Simulation summary

Calculations on Ag substituting for Cu (site 1 of 2) in Au5Cu3 (P4/mmm) (16.7% Ag) with r2SCAN meta-GGA yield a cell parameter a of 2.868 angstrom, a unit-cell edge length c of 15.25 angstrom, a mean distance between the dopant and its 12 nearest neighbours of 2.828 angstrom and a volumetric strain based on volume per atom of 2.472 %.
Calculations on NaFeH3 (P63/mmc) with DFT (PBEsol) yield a cell parameter a of 5.022 angstrom, a unit-cell edge length c of 4.538 angstrom, a calculated density of 2.743 g/cm^3, an average nearest-neighbor distance of 1.852 angstrom and a shortest interatomic distance of 1.685 angstrom.
With r2SCAN meta-GGA, we obtain for Sb substituting for Te in Ca4BiTe2Br (I4/mmm) (1 in 10) a cell parameter a of 6.345 angstrom, a unit-cell edge length c of 12.81 angstrom, a mean distance between the dopant and its 6 nearest neighbours of 3.129 angstrom and a volumetric strain based on volume per atom of -0.204 %.
With r2SCAN meta-GGA, we obtain for Sr3Al2Ge4 (C2/m) a cell parameter a of 12.75 angstrom, a lattice constant b of 4.174 angstrom and a unit-cell edge length c of 8.884 angstrom.
With r2SCAN meta-GGA, we obtain for arsenic-site zinc (site 2 of 3) in La2AgCu3As4 (C222) (1 of 12 replaced) a cell parameter a of 6.144 angstrom, a lattice constant b of 6.157 angstrom, a unit-cell edge length c of 10.11 angstrom, a mean distance between the dopant and its 4 nearest neighbours of 2.482 angstrom and a volumetric strain based on volume per atom of -1.058 %.
Calculations on Sc4CS3 (I4/mmm) with r2SCAN meta-GGA yield a cell parameter a of 5.093 angstrom, a unit-cell edge length c of 10.25 angstrom, a calculated density of 3.598 g/cm^3, an average nearest-neighbor distance of 2.429 angstrom and a mean bond length at the S site for 6-fold coordination of 2.599 angstrom.
With r2SCAN+rVV10, we obtain for Ti2MnTe6 (C2/m) a cell parameter a of 14.46 angstrom, a lattice constant b of 3.828 angstrom, a unit-cell edge length c of 9.256 angstrom, a calculated density of 6.218 g/cm^3, an average nearest-neighbor distance of 2.737 angstrom and a β angle of the conventional unit cell of 107.2 deg.
Calculations on palladium-site platinum (site 3 of 4) in Pd2BiO4 (P-1) (1 of 8 replaced) with r2SCAN meta-GGA yield a cell parameter a of 5.706 angstrom, a lattice constant b of 6.112 angstrom, a unit-cell edge length c of 6.430 angstrom, a mean distance between the dopant and its 4 nearest neighbours of 2.014 angstrom and a volumetric strain based on volume per atom of -0.013 %.
With r2SCAN meta-GGA, we obtain for RuIr3 (P4/mmm) a cell parameter a of 2.707 angstrom and a unit-cell edge length c of 7.658 angstrom.
With r2SCAN meta-GGA, we obtain for Ba4N2F (R-3m) a cell parameter a of 3.990 angstrom and a unit-cell edge length c of 43.02 angstrom.
With r2SCAN meta-GGA, we obtain for Y5ScCu4 (P4/mmm) a cell parameter a of 3.466 angstrom and a unit-cell edge length c of 18.70 angstrom.
Calculations on oxygen-site sulfur (site 1 of 4) in magnesium metasilicate (Imm2) (1 of 18 replaced) with r2SCAN meta-GGA yield a cell parameter a of 2.818 angstrom, a lattice constant b of 10.96 angstrom, a unit-cell edge length c of 5.898 angstrom, an average distance from the impurity site to its closest neighbour of 2.170 angstrom and a volumetric strain based on volume per atom of 6.132 %.